Simulation summary

Si substituting for Al at the coincidence interface of NiAl(110) with Si-terminated 3C-SiC(111), one solute atom per 1.16 nm², matched at 10:14 surface cells, rotated by 10.9°, SiC strained by 1.4% and -0.6%
functional: DFT-r2SCAN
remark: not checked against measurements; an idealized interface, with no sites tried inside the SiC; includes a transfer of charge that parted faces wouldn't have
ΔE_seg (substitutional site in bulk NiAl → SiC fracture surface, < 0 if bound): 1.15 eV

a-Si3N4 with 4.3 NH2/nm² and 4.3 NH/nm², MoO2Cl2 adsorbed on a full inhibitor layer of trichloro(propyl)silane (bound by Si(nPr)Cl3 + H* → SiC3H7Cl2* + HCl; 2.6 per nm²), 1.16 nm² cell, gas at 10 Pa
functional: transition-state theory on HSE06-D3(BJ)//r2SCAN+rVV10
remark: not checked against measurements; one patch of a glass that a learned potential made; the slab has a lower form; with estimated vibrations
log10(θ) at adsorption-desorption equilibrium for the intact molecule, 400 °C, reactions ignored: -8.4